{"compound": "amorphous Si44O66 cell representing SiOₓ at x = 1.5", "system": "reaction Si-Si + H2 → Si-H + H-Si of one molecule with one Si-Si bond, lowest among the bonds of this kind examined", "method": "PBE0-D3(BJ) on r2SCAN+rVV10 geometries", "remark": "barely checked against measurements; the glass is a bond-switching model; probably about 0.2 eV too low, to judge by coupled cluster on molecules", "E_TS (vs. free gas + empty glass) [eV]": 1.76}
{"compound": "amorphous phase of Hf2Si2O5N2", "system": "reaction Hf-O + NH3 → Hf-NH2 + H-O of one molecule with one Hf-O bond, at one 1.89 Å bond picked as typical, with the attacked Hf bonded to 3 O and 2 N, and the leaving O to 1 Si and 1 Hf at an angle of 157° to the bond", "method": "PBE0-D3(BJ) on r2SCAN+rVV10 geometries", "remark": "barely checked against measurements; a learned potential made the glass; probably about 0.2 eV too low, to judge by coupled cluster on molecules; the search is unsure in glasses with a metal; the attacked bond doesn't fully break", "E_TS (vs. free gas + empty glass) [eV]": 1.82, "energy barrier relative to the most stable pre-reaction complex at the bond [eV]": 2.44}
{"compound": "dimer-reconstructed Ge(100)-(2×1) surface with each dimer atom capped by one Cl", "system": "etch step (*Ge)GeCl3 + Br(g) → *Ge• + GeBrCl3(g) (Br• breaking the last Ge-Ge back bond; once the site has reacted with 2 Cl2), periodic surface cell, 1.28 nm² in area", "method": "HSE06-D3(BJ)//r2SCAN+rVV10 with a ωB97M-V cluster correction", "remark": "r2SCAN+rVV10 missed its lab check on barriers; includes the strain of a crowded layer; semilocal DFT tends to lower or remove radicals' barriers; without the halogen atom's spin-orbit coupling", "energy of the transition state relative to the isolated reactants [eV]": 0.43}
{"compound": "amorphous SiOCN with 11% H (modelled as Si40O40N18C10H14)", "system": "reaction Si-C + CH3OH → Si-OCH3 + H-C of one molecule with one Si-C bond, lowest found in a search over such bonds", "method": "PBE0-D3(BJ) on r2SCAN+rVV10 geometries", "remark": "barely checked against measurements; the glass is a bond-switching model; probably about 0.2 eV too low, to judge by coupled cluster on molecules", "E_TS (vs. free gas + empty glass) [eV]": 0.40}
{"compound": "amorphous phase of HfO2", "system": "reaction Hf-O + H2S → Hf-SH + H-O of one molecule with one Hf-O bond, one representative bond, d(Hf–O) = 2.01 Å, forming ∠Hf–O–Hf = 104° and 137°, attacked Hf bound to 5 O, leaving O to 3 Hf", "method": "rev-vdW-DF2 on r2SCAN+rVV10 geometries", "remark": "barely checked against measurements; a learned potential made the glass; other bonds change too; probably about 0.2 eV too low, to judge by coupled cluster on molecules; the search is unsure in glasses with a metal; the attacked bond doesn't fully break", "E_TS (vs. free gas + empty glass) [eV]": 4.74, "energy barrier relative to the most stable pre-reaction complex at the bond [eV]": 0.14}
{"compound": "amorphous phase of Y2Si2O7", "system": "reaction Si-O + NH3 → Si-NH2 + H-O of one molecule with one Si-O bond, attack on the Si of one SiO4 unit, at a 1.65 Å bond selected for a low-lying product, leaving O shared by 1 Si and 2 Y at 92° and 122° to that bond", "method": "rev-vdW-DF2 on r2SCAN+rVV10 geometries", "remark": "barely checked against measurements; a learned potential made the glass; other bonds change too; probably about 0.2 eV too low, to judge by coupled cluster on molecules; the search is unsure in glasses with a metal", "E_TS (vs. free gas + empty glass) [eV]": 2.14}
{"compound": "amorphous phase of LaAlO3", "system": "reaction Al-O + H2 → Al-H + H-O of one molecule with one Al-O bond, at a representative 1.81 Å Al–O bond, with the attacked Al coordinated by 5 O, and the leaving O by 2 Al and 1 La at 114° and 125° to that bond", "method": "r2SCAN on r2SCAN+rVV10 geometries", "remark": "barely checked against measurements; a learned potential made the glass; other bonds change too; probably about 0.2 eV too low, to judge by coupled cluster on molecules; the search is unsure in glasses with a metal; the attacked bond doesn't fully break", "E_TS (vs. free gas + empty glass) [eV]": 2.55}
{"compound": "amorphous phase of La2Hf2O7", "system": "reaction Hf-O + H2 → Hf-H + H-O of one molecule with one Hf-O bond, lowest among the bonds of this kind examined", "method": "rev-vdW-DF2 on r2SCAN+rVV10 geometries", "remark": "barely checked against measurements; a learned potential made the glass; probably about 0.2 eV too low, to judge by coupled cluster on molecules; the search is unsure in glasses with a metal; the molecule may have easier ways to react; the energy may include a settling of the glass", "E_TS (vs. free gas + empty glass) [eV]": 0.61}